At the PBE0-D3(BJ)/SMD//B3LYP-D4 with no outer waters and a literature proton hydration energy level, the reaction [Co(SO4)(H2O)5]⁺(aq) ⇌ [Co(SO4)(OH)(H2O)4](aq) + H⁺(aq) (ligand, in any protonation state: sulfate) (remark: the same calculation in ωB97M-V/SMD missed its lab check; the method's mean absolute error on like measurements is 4.1 log units) shows a pKa at 25 °C of 0.0.

At the G0W0@ωB97X-D3(BJ)//ωB97X-D3(BJ) level, gaseous C5Me5H (name: pentamethylcyclopentadiene) shows a binding energy of occupied level 1 (counted from the highest, with levels of like energy grouped) of 7.5 eV, a binding energy of occupied level 2 (counted from the highest, with levels of like energy grouped) of 9.8 eV, a binding energy of occupied level 3 (counted from the highest, with levels of like energy grouped) of 11.1 eV, a binding energy of occupied level 4 (counted from the highest, with levels of like energy grouped) of 11.4 eV, a binding energy of occupied level 5 (counted from the highest, with levels of like energy grouped) of 12.7 eV and a binding energy of occupied level 6 (counted from the highest, with levels of like energy grouped) of 12.9 eV.

According to optB88-vdW on rev-vdW-DF2 geometries, an ordered monolayer of the thiol C6H5F9S (R-SH → RS* + ½ H2, R = 1H,1H,2H,2H-perfluorohexyl) on clean Co(0001) single-crystal surface (coverage 2.72 molecules nm⁻², 1 per surface cell) (remark: not checked against measurements) has a reaction energy per molecule (from the uncoated surface and the gas, negative if favourable) of -2.22 eV.

According to ωB97M-V/C-PCM//B3LYP-D4, the reaction of H2O2 with Hf(OH)2F–OHf(OH)3 (model compound for HfO2) in water that cleaves the Hf–O linkage but not the reagent's O–O bond (microsolvated by 3 extra waters, 1 mol/L etchant, metal binds the entering ligand first) (remark: this method missed its lab check; includes the metal's uptake of water; the metal may hold too few waters; forms with a further bridge, which can be much lower, were left out) has a Gibbs energy of the reactant complex relative to the separated reactants (25 °C) of -141.3 kJ/mol, a Gibbs energy of the first transition state relative to the separated reactants (Hf-O forms, 25 °C) of -115.7 kJ/mol, a Gibbs energy of the first intermediate relative to the separated reactants (with the bond whole and a new group other than water on the metal, 25 °C) of -169.6 kJ/mol, a Gibbs energy of the second transition state relative to the separated reactants (H transfer, 25 °C) of -167.3 kJ/mol, a Gibbs energy of the second intermediate relative to the separated reactants (with the bond whole and a new group other than water on the metal, 25 °C) of -186.6 kJ/mol and a Gibbs energy of the third transition state relative to the separated reactants (H transfer, 25 °C) of -166.1 kJ/mol.

According to r2SCAN, Ca on Zr's site next to Si on Zr's site in monoclinic ZrO2 [P21/c] (charge -2, C1 symmetry, atom: the defect's Si, with 4 O as neighbours) has an on-site force constant (stiffest axis, with all other atoms held) of 42.2 eV/Å², an on-site force constant (middle axis, with all other atoms held) of 38.8 eV/Å² and an on-site force constant (softest axis, with all other atoms held) of 31.6 eV/Å².

According to G0W0@ωB97X-D3(BJ)//ωB97X-D3(BJ), gaseous GeHBr2 (name: dibromogermyl radical) (remark: not checked against measurements) has a binding energy of occupied level 13 (counted from the highest, with levels of like energy grouped) of 24.7 eV.

According to RPBE + transition-state theory with a kT/h prefactor, a Ge dangling bond with three Ge back-bonds in the near-interface region of Ge(111) covered by GeO2 (1.0 Å into the Ge from interface 1, total charge 0, reaction: Ge• + H2 → Ge-H + H) (remark: one path at one site in one model; the released atom ends up bonded, not free; may include a change elsewhere in the stack; the reactants have a lower arrangement; not checked against measurements) has a log10 of the zero-point-corrected forward rate per second (at 125 °C) of 3.0 and a log10 of the zero-point-corrected forward rate per second (at 400 °C) of 7.3.

According to LAK on r2SCAN geometries, an In atom (bonded to 5 O; to 6 O without the defect; 2.24 Å from the defect) at an O vacancy with one H 2.7 Å away (charge -1; as H on metal; the missing O was bonded to 3 In; the metals nearest to the vacant site are Ga at 1.6 Å, In at 2.1 Å, In at 2.1 Å, In at 2.2 Å and In at 3.9 Å) in amorphous phase of In-Ga-Zn-O with 10:1:1 cation stoichiometry (remark: such values missed their lab check, which had only other elements; a learned potential made the glass; it may ionize in a larger cell; metals trap two of the electrons, and in HSE06 such forms are almost never as stable as charge +1) has a quadrupole coupling C_Q of ¹¹⁵In of -253 MHz.

According to r2SCAN+rVV10, the reaction N-H* + BEt3 → N-BEt2* + C2H6 (first ligand exchange) on (0001)-oriented beta-Si3N4 with surface concentrations of 6.0 NH2/nm2 and 6.0 NH/nm2 (1.50 nm² supercell) (remark: this method missed its lab check on barriers) has an activation barrier (from the adsorbed state) of 1.56 eV, a transition-state energy (relative to the separated reactants) of 0.60 eV, a reverse barrier (from the adsorbed products) of 2.30 eV and an overall barrier (largest rise from any state to a later one, desorption included) of 1.56 eV.

According to LAK on r2SCAN geometries, a Zn atom (bonded to 4 O at 1.87 to 2.06 Å) in InGaZnO4 quenched into the amorphous state at 3 K ps⁻¹ (defect-free quenched configuration #6) (remark: such values missed their lab check; a learned potential made the glass) has a quadrupole coupling C_Q of ⁶⁷Zn of 20.8 MHz.

At the r2SCAN with HSE06 band edges + a hydrogenic model with r2SCAN's band mass level, interstitial Pt in tetragonal barium metatitanate (growth conditions chosen to minimise the dopant's formation energy, Pt chemical potential 0 eV referenced to the element) (remark: the perfect host is probably unstable at 0 K; a lower state may be missing; not checked against measurements) shows a formation energy with Fermi level at valence band top (charge +1) of 3.43 eV and a formation energy with Fermi level at valence band top (charge 0) of 6.74 eV.

At the r2SCAN on HSE06 geometries level, Cl at the O position in cubic yttrium sesquioxide (charge 0, spin 1/2, about C1 symmetry, nucleus: O with 4 Y at 2.22 to 2.30 Å, 4.24 Å from the atom with the most spin) shows a quadrupole coupling eQVzz/h of ¹⁷O of -0.72 MHz and a net spin on the atom (in its Voronoi cell) of 0.042 electrons.

According to harmonic transition-state theory on optB88-vdW//rev-vdW-DF2, the surface step H2* + Cl* → HCl* + H* on the mixed Co/Si-terminated CoSi(100) surface carrying 8.5 preadsorbed Cl per nm² (surface cell area 1.17 nm²) (remark: the same calculation in rev-vdW-DF2 missed its lab check on clean surfaces' barriers; the surface itself rearranges; the barrier may be too high, as the path starts above the reactants' lowest state) has a log10 of the backward rate constant in s⁻¹ (300 °C, per site at unit coverages) of 0.2.

According to harmonic transition-state theory on RPBE//rev-vdW-DF2, the reaction Al(C2H5)3* → Al(C2H5)2* + C2H5* on Al/Sc-terminated Al3Sc(111) precovered with 2.5 (Cp) per nm² (2.03 nm² cell) (remark: the surface itself rearranges; may be too fast, as any rise to the separated fragments isn't counted; the reactant is unbound in this method, so this means little) has a log10 of the forward rate constant in s⁻¹ (200 °C) of 6.1, a log10 of the forward rate constant in s⁻¹ (300 °C) of 7.2 and a log10 of the forward rate constant in s⁻¹ (400 °C) of 7.9.

According to rev-vdW-DF2, F/ZrSi2(021) (Si-terminated surface) (with c < a < b, 1.6 fluorine atoms per square nanometre, most stable binding site) has a height of F above the clean surface's top atoms of 0.66 Å, a distance from F to the nearest Si of 1.74 Å and a Bader charge of F of -0.86 e.

At the r2SCAN-D4/SMD//B3LYP-D4 with 12 explicit outer waters level, the aqueous equilibrium [Ce(H2O)9]⁴⁺ + C5H7O2⁻ ⇌ [Ce(C5H7O2)(H2O)6]³⁺ + 3 H2O (ligand, in any protonation state: acetylacetonate) (remark: the same calculation in ωB97M-V/SMD missed its lab check; the method's mean absolute error on like measurements is 2.9 log units) shows a log10 of the binding constant at 25 °C of 16.3.

According to PBEsol, an isolated W adatom on Al(111) under 1.5% biaxial compressive strain (remark: not checked against measurements; the adatom is metastable, as it's lower once it enters or rearranges the surface) has a hopping diffusion barrier in the easiest direction of 0.131 eV and a barrier for exchange with a surface atom of 0.655 eV.

According to r2SCAN, heavily vanadium-doped 3C-SiC (F-43m, doping concentration 1.5×10²¹ cm⁻³, 3.12% C-site substitution) (periodically repeated neutral impurity with 3m point symmetry, at the pure host's r2SCAN lattice constants, SOC not included) (remark: not checked against measurements; its carriers are neither clearly free nor bound; the valence band edge is ill-defined) has a calculated mean energy of the second-lowest majority-spin impurity band in the gap (above the valence band edge) of 1.35 eV, a calculated bottom of the second-lowest majority-spin impurity band in the gap (above the valence band edge) of 0.99 eV, a calculated top of the second-lowest majority-spin impurity band in the gap (above the valence band edge) of 1.54 eV, a filling of the second-lowest majority-spin impurity band in the gap of 100 %, a share on V of the second-lowest majority-spin impurity band in the gap of 62 % and a share on V's neighbors of the second-lowest majority-spin impurity band in the gap of 7 %.

According to ωB97M-V/SMD//B3LYP-D4 with 12 explicit outer waters and a learned potential's vibrations, the aqueous conversion of [CeCl2(OH)(H2O)4]⁺ (capped trigonal prismatic, singlet) to [CeCl2(OH)(H2O)5]⁺ (dodecahedral, singlet) (balanced by liquid water) (remark: not checked against measurements; unsure by about 10 kJ/mol) has a standard Gibbs energy change at 25 °C of 12.0 kJ/mol.

At the r2SCAN on r2SCAN+rVV10 cells level, organosilicate glass (SiCOH) with one methyl group to three Si (remark: the glass is a bond-switching model) shows a static dielectric constant of 3.27 and an electronic dielectric constant of 2.07.

At the LAK on r2SCAN geometries level, a Ga atom (neighbours O at 1.83, 1.84, 1.89 and 1.91 Å; nearest metal Zn at 3.09 Å; 4.34 Å from the defect) at an O vacancy with one H 2.1 Å away (charge 0; as H on metal; the missing O was bonded to 1 Ga and 3 Zn; the metals nearest to the vacant site are Ga at 1.7 Å, Zn at 2.1 Å, Zn at 2.4 Å, Zn at 2.4 Å and Zn at 3.3 Å) in amorphous Ga-Zn oxide (Ga:Zn = 1:2) (remark: not checked against measurements; a learned potential made the glass; it may ionize in a larger cell; the isotropic part lacks core polarization; this form is never the stable one in HSE06) shows an isotropic ⁶⁹Ga hyperfine coupling of 119 MHz, a principal ⁶⁹Ga hyperfine value (smallest in size) of 116 MHz, a principal ⁶⁹Ga hyperfine value (middle in size) of 116 MHz and a principal ⁶⁹Ga hyperfine value (largest in size) of 126 MHz.

At the LC-ωPBE-D3(BJ)/SMD//B3LYP-D4 level, the aqueous oxidation of the Si-Sb bond of SiH2(OH)-SbH2 (a cluster model of antimony-doped silicon) by H2O2 with F⁻ (3 further explicit waters, etchant at 1 mol/L, its parts already together, an alternative to the lowest path found, multistep oxidation) (remark: this method missed its lab check; a structure keeps a stray imaginary mode) shows a Gibbs energy barrier at 25 °C (largest rise from the reactants or any minimum reached first) of 100.5 kJ/mol.

At the r2SCAN+rVV10 level, the etch step CH2F2(g) → CH2F (on 1 Sb) + F (on 1 Ga) (CH2F2 breaking its C-F bond) on (110) face of GaSb with no preadsorbed species (1.58 nm² surface cell) shows a change in the cell's outward dipole (at the transition state, from the surface before the step) of -0.05 e Å and a change in the cell's outward dipole (with the products adsorbed, from the surface before the step) of -0.27 e Å.

At the HSE06 level, interstitial Cl in cubic ordered AlSb0.125As0.875 [F-43m] (ordered compound, μi set to the pure elements) (remark: a lower state may be missing; not checked against measurements) shows a formation energy with Fermi level in mid gap of 1.06 eV, a most stable charge with Fermi level in mid gap of -1 e, a formation energy with Fermi level at valence band top (charge +1) of 0.54 eV and a formation energy with Fermi level at valence band top (charge -1) of 1.89 eV.

At the DD-r2SCAN level, Zn at the Al position paired with Zn at the Al position in w-aluminium nitride (most stable configuration of each charge state) (remark: not checked against measurements) shows a lowest principal value of the elastic dipole (positive if it expands the crystal) (charge 0) of 5.9 eV, a middle principal value of the elastic dipole (positive if it expands the crystal) (charge 0) of 14.9 eV and a highest principal value of the elastic dipole (positive if it expands the crystal) (charge 0) of 15.7 eV.

According to r2SCAN with HSE06 band edges + a polaron self-interaction correction, B at the Al position in monoclinic ordered Ga0.125Al0.875N [Cm] (ordered compound, not a random alloy, Wyckoff site 4b, 4 × N at d_avg = 1.89 Å) (remark: such peaks were too low in GaN) has an emission peak if radiative (electron capture at charge +1) of 3.14 eV.

At the HSE06 level, Ir at the Nb position in B-diniobium pentoxide (remark: a charge may not be stable) shows a zero phonon line (hole capture at charge -1) of 2.26 eV, a relaxation energy (hole capture at charge -1) of 0.96 eV, a mean phonon energy (hole capture at charge -1) of 72 meV, a lower bound on the Huang Rhys factor (hole capture at charge -1) of 13.4, a classical barrier to nonradiative capture (hole capture at charge -1) of 0.44 eV and an emission peak if radiative (hole capture at charge -1) of 1.30 eV.

According to rev-vdW-DF2, an ordered monolayer of the carboxylic acid C13H23F3O2 (R-COOH → RCOO* + ½ H2, R = 12,12,12-trifluorododecyl) on bare Ni(111) (3.21 molecules per nm², 1 per cell) (remark: this kind of calculation missed its lab check; such changes were mostly too negative) has a change in work function on coating of -0.48 eV.

According to RPBE on r2SCAN geometries, Na at the Ru position in tetragonal Al3Ru2 [I4/mmm] (Δμi ≤ 0 and vacancy E_f ≥ 0 as the only bounds on the rich limits, no limits from other compounds) (remark: not checked against measurements) has a solution energy (Ru-rich, Na from bulk Na) of 3.42 eV and a solution energy (Al-rich, Na from bulk Na) of 1.74 eV.

According to HSE06, Ge at the Si position paired with Al at the Si position in 4H-carborundum (4H polytype, charge 0, spin 1/2, on the hexagonal site of Si and the hexagonal site of Si, about C1 symmetry, nucleus: Si with 4 C at 1.87 to 1.90 Å, 1.87 Å from the atom with the most spin) (remark: probably depends on the cell's size) has a net spin on the atom (in its Voronoi cell) of 0.008 electrons, a net s spin on the atom (in its PAW sphere) of -0.002 electrons, a net p spin on the atom (in its PAW sphere) of 0.005 electrons and a net d spin on the atom (in its PAW sphere) of 0.008 electrons.

At the LAK on r2SCAN geometries level, an In atom (bonded to 5 O; 3.83 Å from the defect) at interstitial H (charge -1; as H on metal; nearest metals In at 1.9 Å, In at 2.0 Å, Zn at 2.7 Å, Ga at 2.9 Å and In at 3.4 Å) in amorphous phase of In-Ga-Zn-O with 3:1:1 cation stoichiometry (remark: such values missed their lab check, which had only other elements; a learned potential made the glass; usually not the lowest form at this charge) shows a quadrupole coupling C_Q of ¹¹⁵In of 116 MHz.

According to harmonic transition-state theory on rev-vdW-DF2, Al(C5H5)(N(CH3)2)2* decomposition to Al(N(CH3)2)2* and C5H5* on the Al/Ru-terminated RuAl(110) slab (remark: this method missed its lab check on barriers) has a log10 of the backward rate constant in s⁻¹ (300 °C, per site at unit coverages) of 7.3 and a log10 of the reaction probability per collision from the gas (300 °C) of 0.0.